Simulation summary

Crystal  System  Functional  Remark  Increase in potential energy at t = 20.04 fs [eV]  Increase in potential energy at t = 38.04 fs [eV]  Increase in potential energy at t = 62.04 fs [eV]  Increase in potential energy at t = 86.04 fs [eV]  Increase in potential energy at t = 110.04 fs [eV]  Increase in potential energy at t = 137.04 fs [eV]
rearranged form of fluorinated monoclinic HfO2(-111), with F, then modified (O replaced by 2 F: 0.8 per nm²)  recoil ejection of HfF3 from the surface, kick along the outward normal to the group HfF3 as a whole, which has 3 Hf-F bonds to the surface and whose Hf lies 1.07 Å below the highest atom, 1.31 nm² cell at 0 K, one trajectory after a recoil of 9.752 eV  r2SCAN molecular dynamics  may be off, as the trajectory didn't conserve energy well  1.16  2.57  3.89  4.60  5.10  5.63